First-principles data

trigonal Al3Ni2 in P-3m1, La impurity, element-rich limits at μi = μi(pure element) or where a vacancy formation energy reaches zero, other compounds neglected
functional: optB86b-vdW on r2SCAN geometries
remark: the same calculation in r2SCAN missed its lab check; this route is in doubt
Ni-rich equilibrium activation enthalpy of diffusion via V_Ni, with its most stable site as the zero of energy: 5.38 eV
equilibrium Ea for Al-vacancy-assisted diffusion from the ground-state site, Ni-rich: 1.67 eV
equilibrium Ea for Ni-vacancy-assisted diffusion from the ground-state site, Al-rich: 2.29 eV
Al-rich equilibrium activation enthalpy of diffusion via V_Al, with its most stable site as the zero of energy: 3.72 eV

cubic Ni3Si in Pm-3m, Be impurity, element-rich limits at μi = μi(pure element) or where a vacancy formation energy reaches zero, other compounds neglected
functional: PBEsol on r2SCAN geometries
remark: the same calculation in r2SCAN missed its lab check; this route is in doubt
Ni-rich equilibrium activation enthalpy of diffusion via V_Ni, with its most stable site as the zero of energy: 3.21 eV
equilibrium Ea for Ni-vacancy-assisted diffusion from the ground-state site, Si-rich: 2.03 eV

cubic AlNi in Pm-3m, Ir impurity, element-rich limits at μi = μi(pure element) or where a vacancy formation energy reaches zero, other compounds neglected
functional: RPBE on r2SCAN geometries
remark: the same calculation in r2SCAN missed its lab check
Ni-rich equilibrium activation enthalpy of diffusion via V_Ni, with its most stable site as the zero of energy: 4.12 eV
equilibrium Ea for Ni-vacancy-assisted diffusion from the ground-state site, Al-rich: 3.08 eV